Computed values

Au₂GeSe₃ in #9
functional: r2SCAN
calculated lowest direct bandgap: 1.126 eV

WSiC2 in P63mc, on the lattice of TiSiC2
functional: r2SCAN
calculated bandgap: 0.00 eV

MnCr₃Ga₄ in #123
functional: rMS-RPBEl
net magnetic moment μ: 1.26 μ_B/atom

MgAg2SnTe3Se in Ama2
functional: PBEsol
E_rel (reference: Cm ordering, 50% unlike pairs): 4.050 meV per atom

Li₂AlGaTe₄ in #7
functional: r2SCAN
directionally averaged hole effective mass (harmonic mean): 0.417 m₀

CsLi₂Br₃ in #115
functional: HSE06
average volume per atom: 30.4 Å³/atom

MgZrS₂ in #194, on the lattice of MgZrSe2
functional: SOGGA11
shear modulus (VRH average): 40.01 GPa
E_VRH: 95.89 GPa
second-order elastic constant C11: 106.2 GPa
second-order elastic constant C12: 19.28 GPa
second-order elastic constant C13: 24.99 GPa

HfFeMg4 in F-43m
functional: PBEsol
remark: not the ground state
crystallographic density D_x: 4.740 g/cc
average nearest-neighbor distance ⟨d_NN⟩: 2.892 angstrom
length of lattice vector a: 7.745 angstrom
mean distance between the magnesium site and the 6 closest atoms: 2.738 angstrom

TiAlO₃ in #62, +4.5% biaxial strain in the (001) plane
functional: SCAN
R(589 nm): 10.05 %
refractive index at 589 nm: 1.926
k at 589 nm: 0.050
refractive index at 193 nm: 2.234
k at 193 nm: 1.307

A15 Cr₃Rh in #223, +1% biaxial strain in the (001) plane, other dimensions held
functional: PBEsol
N(E) within ~0.2 eV of E_F: 1.626 states/eV per atom
strain energy E_s: 4.896 meV per atom
mean in-plane stress (negative in compression): 6.231 GPa

NaFeP in P4/nmm, at 4.5 GPa
functional: PBEsol
N(E) within ~0.2 eV of E_F: 0.434 states/eV per atom

Hf₂ZrSnS₈ in #1, at 1 GPa
functional: GW (G0W0 from r²SCAN)
calculated bandgap: 1.46 eV

Ti₆SnBi₂ in #189, on the lattice of Zr6SnBi2
functional: r²SCAN+SOC
calculated bandgap: 0.00 eV

CsNaOsO₄ in #82, +2% uniaxial strain along [001], other dimensions held
functional: PBEsol
electron band mass: 3.86 m₀

ZrSe in #194
functional: r2SCAN
second-order elastic constant C13: 88.11 GPa
second-order elastic constant C33: 249.3 GPa
second-order elastic constant C44: 134.0 GPa
Voigt-Reuss-Hill Poisson ratio ν_VRH: 0.255
polycrystalline longitudinal elastic wave velocity v_l: 5.596 km s⁻¹
transverse acoustic velocity v_T in polycrystalline form: 3.209 km s⁻¹

Hg2PbBi5 in Cm, +2.4% biaxial strain in the (010) plane, other dimensions held
functional: r2SCAN
calculated bandgap: 0.00 eV

La₃Mn₂N₃P₂ in #139
functional: r2SCAN
net magnetic moment μ: 0.37 μ_B/atom

LiNCO in #148
functional: optB86b-vdW
remark: doubtful: it includes the strain energy of another functional's geometry
ΔH_f: -0.32 eV per atom

Nb5Cd in Cmmm
functional: BEEF-vdW
N(E) within ~0.2 eV of E_F: 0.979 states/eV per atom

LiOsCl6 in R-3
functional: PBEsol
remark: doubtful: two programs disagree under PBEsol
largest on-site spin moment: 1.425 Bohr magnetons

C₂ZnN₂ in #122, at 8 GPa
functional: PBEsol
calculated lowest direct bandgap: 4.706 eV

Ti₄Ru₂NiAl₉ in #99
functional: r2SCAN
length of lattice vector a: 3.902 angstrom
lattice parameter c: 15.50 angstrom
crystallographic density D_x: 4.892 g/cc
average nearest-neighbor distance ⟨d_NN⟩: 2.676 angstrom
min. Ni–1NN distance: 2.613 angstrom
longest Ni bond length in the first coordination shell: 2.760 angstrom

perovskite SrBiO₃, +0.75% shear strain between [100] and [010]
functional: PET-OMat-S (machine-learned potential)
strain energy E_s: 0.167 meV per atom
tangential stress: 0.435 GPa

ZnGa2GeO6 in P-6m2
functional: MACE-MPA-0 (machine-learned potential)
remark: without LO-TO splitting
highest-frequency Γ mode without LO–TO splitting: 713 cm^-1

TaWMo2C4 in P3m1, at 3 GPa
functional: r2SCAN
change in cell volume: -0.836 %

AgAuAl in #42
functional: PBEsol
average volume per atom: 16.1 Å³/atom

Pt₆In in #148
functional: PBEsol
calculated bandgap: 0.00 eV

Al₄GaNP₄ in #44, -2% uniaxial strain along [001]
functional: PBEsol+D3(BJ)
electron band mass: 0.20 m₀

Sr₄BaS₅ in #87
functional: PBEsol
average volume per atom: 27.8 Å³/atom

VWCN in P3m1, -1.6% uniaxial strain along [1-100]
functional: LDA
calculated bandgap: 0.00 eV

Mo₂Al₃ in #139, +2.4% biaxial strain in the (001) plane
functional: HISS
N(E) within ~0.2 eV of E_F: 0.267 states/eV per atom
strain energy E_s: 17.72 meV per atom
mean in-plane stress (negative in compression): 7.493 GPa

Ti5Fe3 in Cmmm
functional: LDA
K_0: 188 GPa